A substitutional Ni impurity at the Ti site (NiTi) in rutile (TiO2) (charge +2, spin 1, about Cs symmetry) was studied in HSE06 (remark: a lower, rearranged state exists; the ground state is unsure), where its net spin on all the Ni atoms equals -0.04 electrons, its net spin on all the O atoms equals 2.13 electrons and its net spin on all the Ti atoms equals -0.09 electrons.
Within r²SCAN on HSE06 geometries, the Ni–Sn complex (Ni_i–Sn_Si) in Si (charge +1, spin 1/2, about Cs symmetry) (remark: sensitive to the k-mesh) is found to have a net spin on all the Ni atoms of 0.17 electrons, a net spin on all the Si atoms of 0.76 electrons and a net spin on all the Sn atoms of 0.08 electrons.
A substitutional Ni impurity at the Zr site (NiZr) in monoclinic ZrO2 (space group P2_1/c) (charge +1, spin 1/2, about C1 symmetry) was studied in DD-PBE0 on HSE06 geometries (remark: a lower, rearranged state exists), where its net spin on all the Ni atoms equals -0.03 electrons, its net spin on all the O atoms equals 1.05 electrons and its net spin on all the Zr atoms equals -0.02 electrons.
Within r²SCAN on HSE06 geometries, a substitutional Ni impurity at the Sn site (NiSn) in rutile SnO2 (charge +1, spin 1/2, about C2v symmetry) is found to have a net spin on all the Ni atoms of -0.01 electrons, a net spin on all the O atoms of 1.04 electrons and a net spin on all the Sn atoms of -0.03 electrons.